Simulation summary

We ran CCSD(T)//PBE0-D3(BJ) on the gas-phase reaction TiPh(OMe)3 → Ti(OMe)3 + Ph (remark: not checked against measurements) and found that its bond strength as the dissociation enthalpy at T = 298 K is 290.5 kJ/mol. We ran RPBE on a cobalt-on-silicon antisite in fluorite-type cobalt disilicide (remark: not checked against measurements) and found that its trace of the relaxation volume tensor is 0.0 Å3, its change in total magnetic moment due to the defect is 2.0 μB, its rate of change of formation energy with (001) in-plane biaxial tensile strain is 0 meV/% and its ∂E_form/∂ε for [100] uniaxial loading with free lateral relaxation, tensile strain positive is 0 meV/%. We ran PBE0-D3(BJ)//ωB97X-D3(BJ) on dissociative ionization of gaseous BOCl2 into BOCl + Cl⁺ + 2 e⁻ by electron impact (remark: not checked against measurements) and found that its 0 K thermochemical limit for the reaction is 14.27 eV. We ran PBEsol + Landauer transport on S substituting for Sc at the Σ11 (113)[1-10] symmetric tilt grain boundary in L12 Al3Sc (GB solute coverage = 1.81 atoms nm⁻²) (remark: the same calculation in r2SCAN missed its lab check on pure metals' clean boundaries; may not be converged) and found that its impurity-induced excess boundary resistance (resistance × area) is 0.17 fΩ m², its Sharvin-corrected specific resistance is 1.88 fΩ m², its ⟨R⟩, average electron reflection probability is 52.0 % and its G/A (Landauer) is 0.2760 ×10¹⁵ S/m².